Simulation summary

[r2SCAN+rVV10] (2×1)-reconstructed Si(100) surface with each dimer atom capped by a single H, band of the bend of CH bonded to two C and Hf (mixed with the rock of CH3 bonded to N; the 2nd highest in wavenumber of 6 such; one mode per cell) at the reacting site after the step Si-H* + HfCp(NMe2)3 → Si-Hf(C5H5)(NMe2)2* + HNMe2, 1.2 nm² cell (remark: the product may have lower forms): harmonic vibrational frequency = 1276 cm⁻¹, harmonic band position after H → D exchange = 1002 cm⁻¹
[r2SCAN+rVV10] α-cristobalite SiO2(101) slab bearing 4.9 single silanols (≡Si-OH) per square nanometer of surface, band of the bend of OH bonded to Si (mixed with the Si-O stretch of OH bonded to Si; the lower in wavenumber of 2 such; 3 modes per cell) at the reacting site before the step O-H* + Si(nPr)Cl3 → O-SiCl3* + C3H8, 1.6 nm² cell (remark: such values missed their lab check in r2SCAN+rVV10): harmonic freq. (intensity-weighted avg.) = 912 cm⁻¹, harmonic band position after H → D exchange = 779 cm⁻¹